First-principles data

[LDA] rhombohedral Mg2Fe3P (R-3m), zinc replacing iron, 1/12 substitution (remark: not the ground state): density of states within about 0.4 eV of the Fermi energy = 0.801 states/eV per atom, spin polarization ratio near the Fermi energy = -37.18 %, cell spin magnetic moment = 18.06 μ_B, largest atomic spin magnetic moment = 1.846 μ_B
[HSE06] Ta4InC3 (P63/mmc): density of states within about 0.4 eV of the Fermi energy = 0.234 states/eV per atom
[HSE06] tetragonal CaMgSn6 (P4/mmm), tantalum replacing calcium, 1/4 substitution: density of states within about 0.4 eV of the Fermi energy = 0.399 states/eV per atom
[HSE06] monoclinic Zr4NiS8 (C2/m): density of states within about 0.4 eV of the Fermi energy = 0.219 states/eV per atom
[HSE06] triclinic Mg5Ga4Al4 (P-1): density of states within about 0.4 eV of the Fermi energy = 0.325 states/eV per atom
[BLYP] cubic Nb6PtAl (Pm-3), neutral platinum-on-niobium antisite defect, periodic cell with 32 atoms: density of states within about 0.4 eV of the Fermi energy = 1.068 states/eV per atom
[PBEsol] monoclinic CaMg6Cu6 (C2/m), iron replacing copper (site 2 of 2), 1/12 substitution: density of states within about 0.4 eV of the Fermi energy = 0.476 states/eV per atom, spin polarization ratio near the Fermi energy = -11.13 %, cell spin magnetic moment = 2.163 μ_B, largest atomic spin magnetic moment = 2.376 μ_B
[HSE06] monoclinic Hf2PdNiSi4 (Pm), germanium replacing silicon (site 4 of 4), 1/16 substitution: density of states within about 0.4 eV of the Fermi energy = 0.362 states/eV per atom
[r2SCAN] Cu3Sn (P63/mmc), Pb substituting for Cu, 1 in 18: density of states within about 0.4 eV of the Fermi energy = 0.254 states/eV per atom
[PBEsol] monoclinic Nb6Mo5Ge (C2/m): density of states within about 0.4 eV of the Fermi energy = 0.630 states/eV per atom
[LDA] tetragonal Hf2ZrTiPd4Ge8 (I4mm): density of states within about 0.4 eV of the Fermi energy = 0.562 states/eV per atom
[WC] tetragonal MoRh3Al2 (P4/mmm): density of states within about 0.4 eV of the Fermi energy = 0.455 states/eV per atom
[HSE06] Sc2MnNi2 (C2/m), Fe substituting for Ni, 1 in 12: density of states within about 0.4 eV of the Fermi energy = 0.489 states/eV per atom, spin polarization ratio near the Fermi energy = 0.12 %, cell spin magnetic moment = 1.409 μ_B, largest atomic spin magnetic moment = 3.994 μ_B
[PBEsol] Cu3Au-type PdCu3, chromium replacing palladium, 1/8 substitution: density of states within about 0.4 eV of the Fermi energy = 0.421 states/eV per atom, spin polarization ratio near the Fermi energy = 8.99 %, cell spin magnetic moment = 4.363 μ_B, largest atomic spin magnetic moment = 3.283 μ_B
[AM05] monoclinic WTi2SiC4 (Pm): density of states within about 0.4 eV of the Fermi energy = 0.356 states/eV per atom
[PBEsol] monoclinic Pd3Au8 (C2/m): density of states within about 0.4 eV of the Fermi energy = 0.320 states/eV per atom, Voigt–Reuss–Hill shear modulus = 42.70 GPa, E_Hill = 118.9 GPa, Voigt-Reuss-Hill Poisson ratio ν_VRH = 0.393, isotropic aggregate VP = 3.705 km/s, polycrystalline transverse sound velocity = 1.558 km/s
[mBEEF] orthorhombic Sr3NbTi2O9 (Cmmm), neutral oxygen vacancy defect (site 2 of 4), periodic cell with 30 atoms: density of states within about 0.4 eV of the Fermi energy = 0.278 states/eV per atom
[PBEsol] rhombohedral Ca2Rh3Zn (R-3m), lithium replacing zinc, 1/4 substitution: density of states within about 0.4 eV of the Fermi energy = 0.899 states/eV per atom
[rVV10] 1T-ZrTe2: density of states within about 0.4 eV of the Fermi energy = 0.337 states/eV per atom
[SG4] hexagonal ScAgGe (P-6m2), aluminum replacing germanium, 1/12 substitution: density of states within about 0.4 eV of the Fermi energy = 0.335 states/eV per atom
[r2SCAN] monoclinic Sc5Cu2 (C2/c), neutral copper vacancy defect, periodic cell with 28 atoms: density of states within about 0.4 eV of the Fermi energy = 0.980 states/eV per atom
[r2SCAN] trigonal NbWS2Se2 (P3m1): density of states within about 0.4 eV of the Fermi energy = 0.363 states/eV per atom
[MS-B86bl] Y2Co2Ga (C2/c): density of states within about 0.4 eV of the Fermi energy = 0.727 states/eV per atom, spin polarization ratio near the Fermi energy = -8.56 %, largest atomic spin magnetic moment = 0.593 μ_B
[r2SCAN+rVV10] tetragonal Sr2Ni4SnSb3 (P-4m2), neutral tin-on-strontium antisite defect, periodic cell with 30 atoms: density of states within about 0.4 eV of the Fermi energy = 0.526 states/eV per atom
[WC] tetragonal K2AuBr4 (P4/mmm), rubidium replacing potassium, 1/8 substitution: density of states within about 0.4 eV of the Fermi energy = 0.313 states/eV per atom
[HSE06] W2Sn2S7Se (Cm): density of states within about 0.4 eV of the Fermi energy = 0.218 states/eV per atom
[optB88-vdW] cubic SrCu3O4 (Pm-3n), antimony replacing copper, 1/12 substitution: density of states within about 0.4 eV of the Fermi energy = 0.419 states/eV per atom
[PBEsol] Zr3Ti3GaSb2 (P-62m), neutral Sb interstitial, 27-atom cell: density of states within about 0.4 eV of the Fermi energy = 0.724 states/eV per atom
[PBEsol] tetragonal Pd14AuBi (P4/mmm), neutral hydrogen at an interstitial site, periodic cell with 32 atoms: density of states within about 0.4 eV of the Fermi energy = 1.300 states/eV per atom
[optPBE-vdW] YMnCo4 (F-43m): density of states within about 0.4 eV of the Fermi energy = 1.101 states/eV per atom, spin polarization ratio near the Fermi energy = -61.95 %, largest atomic spin magnetic moment = 3.651 μ_B
[HSE06] orthorhombic Sr2MgRh4As3 (C222), gallium replacing arsenic (4-fold site), 1/9 substitution: density of states within about 0.4 eV of the Fermi energy = 0.374 states/eV per atom
[r2SCAN] hexagonal La5Sn3Br (P6_3/mcm), neutral bromine vacancy defect, periodic cell with 36 atoms: density of states within about 0.4 eV of the Fermi energy = 0.818 states/eV per atom